Calculated properties

Ga(OH)F(H$_2$O)-NHGa(OH)$_2$(H$_2$O) in water, before any attack on the bond shown by the dash / B3LYP-D4/C-PCM / Ga–N distance to the leaving group: 1.970 angstrom
second intermediate along the reaction coordinate for Ga–N cleavage by HF$_2$⁻ in water (GaN modeled as a GaF$_2$(H$_2$O)-NHGa(OH)$_2$(H$_2$O) cluster), 3 further explicit waters, etchant at 1 mol/L, a path on which the metal first binds the new group; at this point: with the bond whole and a new group other than water on the metal / B3LYP-D4/C-PCM / Ga–N distance to the leaving group: 1.992 angstrom
GaN cluster model Ga(NH$_2$)$_2$(NH$_3$)-NHGa(NH$_2$)$_2$(NH$_3$) in the intermediate state of its Ga–N bond-breaking reaction with HF$_2$⁻ in water, 3 further explicit waters, etchant at 1 mol/L, a path on which the metal first binds the new group; at this point: with the bond whole and a new group other than water on the metal / B3LYP-D4/C-PCM / Ga–N distance to the leaving group: 2.066 angstrom